First-principles data

Task: estimate the HSE06 result for Li on Al's site next to Mg on Al's site in wurtzite AlN (space group P63mc) (charge 0, spin 3/2, about Cs symmetry, nucleus: Al with 4 N at 1.87 to 1.89 Å, 5.0 Å from the atom with the most spin, mean of 2 alike) (remark: the isotropic part lacks core polarization).
Answer: isotropic ²⁷Al HFCC -9.25 MHz and ²⁷Al dipolar hyperfine coupling b (A_∥ = a_iso + 2b) 0.39 MHz

Q: What does PBEsol on HSE06 geometries give for a nearest-neighbor Y_Al–C_Al pair in alpha-aluminum(III) oxide (charge +2, spin 1/2, about C1 symmetry, nucleus: Al with 5 O at 1.80 to 1.95 Å, 1.85 Å from the atom with the most spin) (remark: the isotropic part lacks core polarization)?
A: The isotropic ²⁷Al HFCC is -12.4 MHz and the ²⁷Al dipolar hyperfine coupling b (A_∥ = a_iso + 2b) is 0.69 MHz.